We ran r²SCAN on CoNi2Zn [Pmmm] and found that its plasma frequency is 6.03 eV, its rms Fermi velocity is 4.57 ×10⁵ m/s, its resistivity times mean free path is 8.32 ×10⁻¹⁶ Ω m², its lowest plasma frequency is 5.41 eV, its highest plasma frequency is 6.56 eV and its resistivity times mean free path along best axis is 7.45 ×10⁻¹⁶ Ω m².
We ran r2SCAN+rVV10 on BaAu2SbAs [P2_1/m] and found that its plasma frequency is 3.75 eV, its rms Fermi velocity is 6.19 ×10⁵ m/s, its resistivity times mean free path is 23.1 ×10⁻¹⁶ Ω m², its lowest plasma frequency is 2.42 eV, its highest plasma frequency is 4.30 eV and its resistivity times mean free path along best axis is 18.0 ×10⁻¹⁶ Ω m².